Task: estimate the DFT-r2SCAN result for neutral v(Ag) (14-fold site) in SrAg9Zn3 (P-1) (26-atom cell, from the pure elements).
Answer: E_f 0.70 eV

Q: What does DFT-HSE06 give for neutral Ru(Co) in RuRhCo (P3m1) (27-atom cell, from the pure elements) (remark: doubtful: it includes the strain energy of another functional's geometry)?
A: The E_f is 0.56 eV.

Task: estimate the optB88-vdW result for a neutral C interstitial in Mg3Y3IrAgCu (P3) (27-atom cell, from the pure elements) (remark: doubtful: it includes the strain energy of another functional's geometry).
Answer: E_f 0.35 eV

Task: estimate the DFT (LDA) result for neutral v(Co) in ScFeCo2C (P4/mmm) (30-atom cell, from the pure elements) (remark: doubtful: it includes the strain energy of another functional's geometry).
Answer: E_f 1.84 eV

Q: What does PBEsol+SOC give for neutral Sc(In) in ScIrCoIn (F-43m) (32-atom cell, from the pure elements)?
A: The E_f is -0.98 eV.

Task: estimate the DFT-HSE06 result for a neutral Yb vacancy (12-fold site) in Yb3Cu4Si4 (C2/m) (33-atom cell, from the pure elements) (remark: doubtful: it includes the strain energy of another functional's geometry).
Answer: E_f 3.15 eV

Task: estimate the DFT (LDA) result for neutral v(N) in Ca9Bi3N2 (P-3m1) (28-atom cell, from the pure elements).
Answer: E_f 4.36 eV

Q: What does DFT-r2SCAN give for a neutral Si vacancy (site 7 of 11) in Ge4Si11C (Cm) (32-atom cell, from the pure elements) (remark: doubtful: it includes the strain energy of another functional's geometry)?
A: The E_f is 2.87 eV.